Simulation summary

GGA-PBEsol run on tetragonal ordered Sc0.5Al0.5N (space group P4/mmm), (110) surface plane, thickness t = 4.3 Å finished: IP = 3.5 eV
r2SCAN meta-GGA run on hcp copper, point defect V_Cu×, 36-atom supercell at +2% (0001) epitaxial strain finished: density of states within about 0.4 eV of the Fermi energy = 0.296 states/eV per atom
HSE06 hybrid DFT run on rocksalt magnesia, (110) surface plane, thickness t = 6.0 Å finished: conduction band minimum below the vacuum level = 2.3 eV; vs experiment: MgO (rocksalt, Fm-3m): electron affinity = 0.85 eV (300 K)
optB88-vdW run on BiSbSe2Te (space group R3m), sheet, 1 layer (remark: doubtful) finished: IP = 6.0 eV
revPBE+D3(BJ) run on orthorhombic B1 C7 Cs1 (space group Amm2) finished: average volume per atom = 15 A^3/atom
GGA-PBEsol run on SrPbSi2O6 (space group P4/mmm) finished: mass density = 7.391 g/cm3, nearest-neighbor distance averaged over all atoms = 1.995 Å, cell parameter a = 5.214 Å, lattice parameter c = 3.694 Å, avg. distance from Si to its 6 NNs = 1.845 Å
GGA-PBE run on orthorhombic tin(II) fluoride, (001) surface plane, thickness t = 8.2 Å (remark: doubtful: it includes the strain energy of another functional's geometry) finished: surface energy σ = 0.2 J m⁻²
GGA-PBEsol run on tetragonal Al1 B2 N3 (space group I-4m2), (100) surface plane, thickness t = 6.8 Å finished: nearest-neighbor distance averaged over all atoms = 1.590 Å, distance between the top and bottom atomic planes of the slab = 5.582 Å, shortest interatomic distance = 1.500 Å